According to CCSD(T)//ωB97X-D3(BJ), gaseous ZrCl(OH)3 (name: chlorotrihydroxozirconium) (remark: not checked against measurements; the ion is at best metastable) has an anion vertical detachment energy of 1.50 eV.
At the r2SCAN-D4//ωB97X-D3(BJ) level, gaseous ZrCl(NH2)3 (name: triamidochlorozirconium) (remark: not checked against measurements; the ion is at best metastable) shows an anion vertical detachment energy of 0.91 eV.
At the PBE0-D3(BJ)//ωB97X-D3(BJ) level, gaseous MoOCl(NH2) (name: amidochlorooxomolybdenum) (remark: not checked against measurements) shows an anion vertical detachment energy of 1.46 eV.
According to ωB97M-V//ωB97X-D3(BJ), gaseous RhClBr2 (name: dibromochlororhodium) (remark: not checked against measurements; a ground state's spin is unsure; not a one-electron transition, so may not be a spectrum's first strong band) has an anion vertical detachment energy of 4.85 eV.
At the r2SCAN-D4//ωB97X-D3(BJ) level, gaseous RhCl2(NH2) (name: amidodichlororhodium) (remark: not checked against measurements) shows an anion vertical detachment energy of 2.98 eV.
At the B2GP-PLYP-D3(BJ)//ωB97X-D3(BJ) level, gaseous CHBr (name: bromomethylene) (remark: not checked against measurements) shows an anion vertical detachment energy of 1.76 eV.
According to ωB97M-V//ωB97X-D3(BJ), gaseous FeBr (name: iron monobromide) (remark: not checked against measurements) has an anion vertical detachment energy of 1.87 eV.
At the PBE0-D3(BJ)//ωB97X-D3(BJ) level, gaseous CH2FI (name: fluoroiodomethane) (remark: not checked against measurements; not a one-electron transition, so may not be a spectrum's first strong band) shows an anion vertical detachment energy (the anion is in loosely held pieces) of 3.15 eV.
According to PBE0-D3(BJ)//ωB97X-D3(BJ), gaseous PtBr4 (name: platinum tetrabromide) (remark: not checked against measurements) has an anion vertical detachment energy of 4.67 eV.
At the ωB97M-V//ωB97X-D3(BJ) level, gaseous FeCl2(CO)3 (name: tricarbonyldichloroiron) (remark: not checked against measurements; spin-contaminated) shows an anion vertical detachment energy of 3.55 eV.
According to r2SCAN-D4//ωB97X-D3(BJ), gaseous Si(iBu)F3 (name: trifluoro(isobutyl)silane) (remark: not checked against measurements; the ion is at best metastable) has an anion vertical detachment energy of 1.74 eV.
According to PBE0-D3(BJ)//ωB97X-D3(BJ), gaseous ReCl (name: rhenium monochloride) (remark: not checked against measurements) has an anion vertical detachment energy of 1.70 eV.
According to r2SCAN-D4//ωB97X-D3(BJ), gaseous ReH2 (name: rhenium dihydride) (remark: not checked against measurements) has an anion vertical detachment energy of 1.27 eV.
At the r2SCAN-D4//ωB97X-D3(BJ) level, gaseous CHF2Cl (name: chlorodifluoromethane) (remark: not checked against measurements; not a one-electron transition, so may not be a spectrum's first strong band) shows an anion vertical detachment energy (the anion is in loosely held pieces) of 3.67 eV.
At the B2GP-PLYP-D3(BJ)//ωB97X-D3(BJ) level, gaseous Ni(NH2) (name: amidonickel) (remark: not checked against measurements; a ground state's spin is unsure; spin-contaminated; an electronic state is unsure) shows an anion vertical detachment energy of 1.06 eV.
According to PBE0-D3(BJ)//ωB97X-D3(BJ), gaseous AlCl2(Me-amd) (name: dichloro(N,N'-dimethylacetamidinato)aluminium) (remark: not checked against measurements; the ion is at best metastable) has an anion vertical detachment energy of 1.21 eV.
At the B2GP-PLYP-D3(BJ)//ωB97X-D3(BJ) level, gaseous Ir(MeCp)(CO) (name: carbonyl(methylcyclopentadienyl)iridium) (remark: not checked against measurements) shows an anion vertical detachment energy of 1.94 eV.
According to B2GP-PLYP-D3(BJ)//ωB97X-D3(BJ), gaseous C2H5Cl (name: chloroethane) (remark: not checked against measurements; not a one-electron transition, so may not be a spectrum's first strong band) has an anion vertical detachment energy (the anion is in loosely held pieces) of 3.61 eV.
According to ωB97M-V//ωB97X-D3(BJ), gaseous CoF2Cl (name: chlorodifluorocobalt) (remark: not checked against measurements; not a one-electron transition, so may not be a spectrum's first strong band) has an anion vertical detachment energy of 4.68 eV.
According to ωB97M-V//ωB97X-D3(BJ), gaseous InMe2(dmae) (name: (2-dimethylaminoethoxo)dimethylindium) (remark: not checked against measurements; the ion is at best metastable) has an anion vertical detachment energy (the anion is rearranged) of 1.56 eV.
According to ωB97M-V//ωB97X-D3(BJ), gaseous ZnEt2(SMe2) (name: (dimethyl sulfide)diethylzinc) (remark: not checked against measurements; more diffuse functions might bind the anion more; the ion is at best metastable) has an anion vertical detachment energy (the anion is in loosely held pieces) of 0.12 eV.
According to B2GP-PLYP-D3(BJ)//ωB97X-D3(BJ), gaseous ZnEt2(thf) (name: diethyl(tetrahydrofuran)zinc) (remark: not checked against measurements; the ion is at best metastable) has an anion vertical detachment energy (the anion is in loosely held pieces) of 0.27 eV.
According to r2SCAN-D4//ωB97X-D3(BJ), gaseous TaCl (name: tantalum monochloride) (remark: not checked against measurements; not a one-electron transition, so may not be a spectrum's first strong band) has an anion vertical detachment energy of 1.48 eV.
According to CCSD(T)//ωB97X-D3(BJ), gaseous CrO2I2 (name: diiododioxochromium) (remark: not checked against measurements; a large triples correction; spin-contaminated; probably a little low, as the bonds to iodine come out too short) has an anion vertical detachment energy of 3.69 eV.
At the B2GP-PLYP-D3(BJ)//ωB97X-D3(BJ) level, gaseous Ti(SH)2 (name: bis(sulfanyl)titanium) (remark: not checked against measurements; a ground state's spin is unsure; spin-contaminated; not a one-electron transition, so may not be a spectrum's first strong band) shows an anion vertical detachment energy of 1.24 eV.
According to CCSD(T)//ωB97X-D3(BJ), gaseous RuF5 (name: ruthenium pentafluoride) (remark: not checked against measurements; a large triples correction; a ground state's spin is unsure) has an anion vertical detachment energy of 5.47 eV.
According to B2GP-PLYP-D3(BJ)//ωB97X-D3(BJ), gaseous Ru(OH) (name: hydroxoruthenium) (remark: not checked against measurements; a ground state's spin is unsure; not a one-electron transition, so may not be a spectrum's first strong band) has an anion vertical detachment energy of 1.05 eV.
According to PBE0-D3(BJ)//ωB97X-D3(BJ), gaseous TaHF2 (name: difluorohydridotantalum) (remark: not checked against measurements) has an anion vertical detachment energy of 0.81 eV.
According to CCSD(T)//ωB97X-D3(BJ), gaseous CoCl2(NH2) (name: amidodichlorocobalt) (remark: not checked against measurements; not a one-electron transition, so may not be a spectrum's first strong band) has an anion vertical detachment energy of 3.92 eV.
According to CCSD(T)//ωB97X-D3(BJ), gaseous BH(NH3) (name: amminehydridoboron) (remark: not checked against measurements; the ion is at best metastable) has an anion vertical detachment energy (the anion is in loosely held pieces) of 0.38 eV.
At the ωB97M-V//ωB97X-D3(BJ) level, gaseous ReF (name: rhenium monofluoride) (remark: not checked against measurements) shows an anion vertical detachment energy of 1.87 eV.
At the ωB97M-V//ωB97X-D3(BJ) level, gaseous (SiF3)2O (name: hexafluorodisiloxane) (remark: not checked against measurements; the ion is at best metastable) shows an anion vertical detachment energy of 2.72 eV.